formula	space group	system	functional	result
K2Cu2GeS4	P2/c	-	r2SCAN	unit cell dimension a 7.077 Å; cell length b 5.339 Å; lattice parameter c 11.11 Å
rock-salt yttrium monosulphide	Fm-3m	selenium substitutional on sulfur, doped with 25% selenium	r2SCAN	unit cell dimension a 5.586 Å; average distance from the impurity site to the 6 nearest atoms 2.793 Å; relative variation of the volume per atom 3.448 %
GeSiO4	I-4	indium substitutional on silicon, doped with 12.5% indium	r2SCAN	unit cell dimension a 5.020 Å; lattice parameter c 7.474 Å; average distance from the impurity site to the 4 nearest atoms 2.019 Å; relative variation of the volume per atom 2.841 %
V2Ta3Nb2C7	R3m	oxygen substitutional on carbon (site 3 of 7), doped with 14.3% oxygen	r2SCAN	unit cell dimension a 3.117 Å; lattice parameter c 53.47 Å; average distance from the impurity site to the 6 nearest atoms 2.347 Å; relative variation of the volume per atom 1.359 %
TiMn2Sb	Fm-3m	bismuth substitutional on antimony, 1 of 8 replaced	PBEsol	unit cell dimension a 6.010 Å; average distance from the impurity site to the 8 nearest atoms 2.638 Å; relative variation of the volume per atom 0.777 %
AuCu2Zn	Pmm2	silver substitutional on zinc, 1 of 8 replaced	r2SCAN	unit cell dimension a 2.772 Å; cell length b 3.573 Å; lattice parameter c 5.530 Å; average distance from the impurity site to the 12 nearest atoms 2.741 Å; relative variation of the volume per atom 0.971 %
Hf2Cr3Mn	R-3m	-	r2SCAN	unit cell dimension a 4.962 Å; lattice parameter c 12.15 Å
lithia (Li2O)	Pnma	iron substitutional on lithium (3-fold site), 1 of 16 replaced	r2SCAN	unit cell dimension a 5.111 Å; cell length b 3.088 Å; lattice parameter c 5.948 Å; relative variation of the volume per atom 3.454 %
caesium nitrite (CsNO2)	P3_121	radium substitutional on cesium, 1 of 9 replaced	r2SCAN	unit cell dimension a 5.857 Å; lattice parameter c 7.883 Å; average distance from the impurity site to the 10 nearest atoms 3.034 Å; relative variation of the volume per atom -3.346 %
Tb4PtGa12	Im-3m	aluminum substitutional on gallium (12-fold site), 1 of 24 replaced	PBEsol	unit cell dimension a 8.487 Å; average distance from the impurity site to the 12 nearest atoms 2.907 Å; relative variation of the volume per atom 0.062 %
Sc2CrMnCSi2	Cm	-	PBEsol	unit cell dimension a 10.20 Å; cell length b 3.489 Å; lattice parameter c 6.585 Å; mass density 4.583 g/cm³; average nearest-neighbor distance 2.118 Å; average distance between each Mn atom and its closest neighbour 1.819 Å
Zr2PtS6	P-3m1	-	r2SCAN+D3(BJ)	unit cell dimension a 3.622 Å; lattice parameter c 16.85 Å